Task: estimate the MACE-MPA-0 (machine-learned potential) result for Pt2NiCuAl6 in P3m1.
Answer: incompressibility 144 GPa

Task: estimate the PET-OMat-S (machine-learned potential) result for SrMoF6 in Fm-3m.
Answer: incompressibility 48 GPa

Task: estimate the DFT (PBEsol) result for Mg2CdBN3 in P63/mmc.
Answer: incompressibility 105 GPa

Task: estimate the HSE06 hybrid DFT result for Sc2FeAl4Sn2 in I4/mmm.
Answer: incompressibility 91 GPa

Q: What does MACE-MPA-0 (machine-learned potential) give for CuIn2BiSe2 in I-4m2?
A: The incompressibility is 45 GPa.

Task: estimate the r2SCAN meta-GGA result for ordered TaNiAl0.5In0.5 in P-4m2 (at the lattice parameters of Ta2Pt2AlIn).
Answer: incompressibility 83 GPa

Q: What does r2SCAN meta-GGA give for Ti2CrIr2NiGa2 in P-4m2 (remark: doubtful)?
A: The incompressibility is 197 GPa.

Q: What does DFT (PBEsol) give for ordered Pb2HgSe2.5Te0.5 in P-3m1?
A: The incompressibility is 57 GPa.